Computed values

According to PBEsol, PtTl2F6 in P-3m1 has a cell volume per atom of 16.1 Å3/atom.